First-principles data

crystal & symmetry & system & theory & remark & result \\
\hline
In$_2$AsSb & R3m & neutral antisite In on the As sublattice (site 1 of 2), 32-atom cell & GGA-PBE & - & theoretical energy of the lowest unoccupied state relative to the highest occupied state 0.000 eV \\
palladium copper oxide PdCu$_2$O$_4$ & C2/c & substitutional N on the O site, 1 in 16 & GGA-PBE & - & theoretical energy of the lowest unoccupied state relative to the highest occupied state 0.000 eV \\
Si$_3$Ge$_2$Sn & P3m1 & - & r²SCAN & - & theoretical energy of the lowest unoccupied state relative to the highest occupied state 0.000 eV \\
Mn$_2$SSe & R$\bar{3}$m & neutral antisite Se on the Mn sublattice, 28-atom cell & LDA & doubtful: the moment doesn't fit the electron count, so bands are partly filled on this k-mesh & theoretical energy of the lowest unoccupied state relative to the highest occupied state 0.000 eV \\
Cd$_2$HgS$_2$Se & P3m1 & neutral antisite Hg on the Cd sublattice (next to 4 S), 24-atom cell & GGA-PBE & - & theoretical energy of the lowest unoccupied state relative to the highest occupied state 0.000 eV \\
TiPN3 & C2/c & Si substituting for P, 1 in 8 & RPBE & - & theoretical energy of the lowest unoccupied state relative to the highest occupied state 0.000 eV \\
ruthenium germanide RuGe & Pm$\bar{3}$m & - & r²SCAN & - & theoretical energy of the lowest unoccupied state relative to the highest occupied state 0.000 eV \\
CoC2N2S2 & C2/m & neutral N vacancy, 28-atom cell & r2SCAN+rVV10 & doubtful & theoretical energy of the lowest unoccupied state relative to the highest occupied state 0.191 eV \\
indium gallium selenide InGaSe$_2$ & P$\bar{6}$m2 & substitutional Cd on the Ga site, 1 in 8 & PBE+rVV10L & doubtful: the moment doesn't fit the electron count, so bands are partly filled on this k-mesh & theoretical energy of the lowest unoccupied state relative to the highest occupied state 0.000 eV \\
barium silicide Ba$_3$Si$_4$ & P4$_2$/mnm & substitutional Cs on the Ba site (site 2 of 3), 1 in 12 & HSE & - & theoretical energy of the lowest unoccupied state relative to the highest occupied state 0.000 eV; net spin magnetization integrated over the cell 0.979 μB; maximum site-projected spin moment 0.050 μB \\
Cd3SSeTe & P3m1, no. 156 & point defect Zn_Cd (site 6 of 6), 1 of 18 replaced & GGA-PBEsol & - & theoretical energy of the lowest unoccupied state relative to the highest occupied state 0.000 eV \\
calcite-type GaBO$_3$ & - & substitutional N on the O site, 16.7% N & HSE06@PBE & - & theoretical energy of the lowest unoccupied state relative to the highest occupied state 2.680 eV; net spin magnetization integrated over the cell 1 μB; maximum site-projected spin moment 0.299 μB \\
ScGe$_2$SbTe$_5$ & P3m1 & neutral antisite Te on the Sb sublattice, 36-atom cell & HSEsol & doubtful: the step to a band edge, which was taken from another method's bands, may not hold here & theoretical energy of the lowest unoccupied state relative to the highest occupied state 0.000 eV \\
InGaAl2N4 & P-42m, No. 111 & substitutional Si on the N site, 1 of 16 replaced & r2SCAN+D4 & doubtful & theoretical energy of the lowest unoccupied state relative to the highest occupied state 0.499 eV \\
Ge$_3$Si$_5$ & Cmm2 & neutral Ge vacancy (next to 1 Ge and 3 Si), 32-atom cell & WC & - & theoretical energy of the lowest unoccupied state relative to the highest occupied state 0.000 eV \\
nevskite (BiSe) & - & neutral C interstitial, 36-atom cell & HSE & doubtful: the step to a band edge, which was taken from another method's bands, may not hold here & theoretical energy of the lowest unoccupied state relative to the highest occupied state 0.000 eV \\